Computed values

PtCu3 (space group R-3m)
functional: r2SCAN+D3(BJ)-ATM
density of states N(E) averaged over approximately E$_F$ ± 0.2 eV: 0.336 states/eV per atom

La$_3$Pd$_2$Si$_2$N$_3$ (space group I4/mmm, #139)
functional: DFT-HSE06
density of states N(E) averaged over approximately E$_F$ ± 0.2 eV: 0.311 states/eV per atom

Pd$_4$Au$_3$Sn$_2$ (space group C2/m, #12), (001)-oriented surface, 8.4 Å film
functional: r2SCAN+SOC
density of states N(E) averaged over approximately E$_F$ ± 0.2 eV: 0.447 states/eV per atom

Au$_2$CuSn$_3$ (space group P6$_3$22, #182), (11$\bar{2}$0)-oriented surface, 11.1 Å film
functional: DFT-HSE06
density of states N(E) averaged over approximately E$_F$ ± 0.2 eV: 0.385 states/eV per atom

MgTi$_2$Pt$_2$ (space group P4/mbm, #127), (101)-oriented surface, 9.6 Å film
functional: HSE12s
remark: doubtful: the cells may differ in a second way, such as a distortion that only some of them made, so their differences needn't come from the stated change
density of states N(E) averaged over approximately E$_F$ ± 0.2 eV: 0.663 states/eV per atom

LaO (lanthanum monoxide), thin (110)-oriented layer, about 10 Å thick, with Lu for the outermost La
functional: DFT-HSE06
density of states N(E) averaged over approximately E$_F$ ± 0.2 eV: 0.411 states/eV per atom

MgSn$_5$ (space group P$\bar{6}$2m, #189), (10$\bar{1}$0)-oriented surface, 14.8 Å film
functional: DFT-HSE06
remark: doubtful
density of states N(E) averaged over approximately E$_F$ ± 0.2 eV: 0.390 states/eV per atom

Ta$_2$MoGe$_2$Si$_4$ (space group C2, #5)
functional: DFT-PBEsol
density of states N(E) averaged over approximately E$_F$ ± 0.2 eV: 0.337 states/eV per atom

NiSnBi (space group R$\bar{3}$m, #166)
functional: DFT-PBEsol
density of states N(E) averaged over approximately E$_F$ ± 0.2 eV: 0.374 states/eV per atom
polycrystalline shear modulus in the Voigt-Reuss-Hill approximation: 20.23 GPa
E$_{Hill}$: 54.72 GPa
single-crystal elastic constant C11: 118.4 GPa
single-crystal elastic constant C12: 51.72 GPa
single-crystal elastic constant C13: 46.86 GPa

Ru$_4$NiSi$_5$ (space group C2/m, #12)
functional: DFT-PBEsol
density of states N(E) averaged over approximately E$_F$ ± 0.2 eV: 0.545 states/eV per atom

PrCo2B2 (space group I4/mmm), (101) surface, 9.9 Å film
functional: DFT-PBEsol
remark: doubtful: the run may have ended in a false, metastable or unconverged electronic or spin state
density of states N(E) averaged over approximately E$_F$ ± 0.2 eV: 1.692 states/eV per atom
spin polarization P close to the Fermi level: 68.24 %

In2Sn5 (space group Immm), (100) surface, 8.4 Å film
functional: DFT-PBEsol
density of states N(E) averaged over approximately E$_F$ ± 0.2 eV: 0.484 states/eV per atom

Ta5Co (space group C2/m), (100) surface, 14.4 Å film
functional: DFT-PBEsol
density of states N(E) averaged over approximately E$_F$ ± 0.2 eV: 1.071 states/eV per atom

AgIn$_4$ (space group I4/m, #87), (110)-oriented surface, 19.5 Å film
functional: mTASK
remark: doubtful: the k-mesh, or the interpolation on it, may be too coarse
density of states N(E) averaged over approximately E$_F$ ± 0.2 eV: 0.372 states/eV per atom

RuIrPd (space group P3m1, #156)
functional: r2SCAN+SOC
density of states N(E) averaged over approximately E$_F$ ± 0.2 eV: 1.018 states/eV per atom

PdAu2Sn2 (space group C2/c)
functional: DFT-HSE06
remark: doubtful
density of states N(E) averaged over approximately E$_F$ ± 0.2 eV: 0.300 states/eV per atom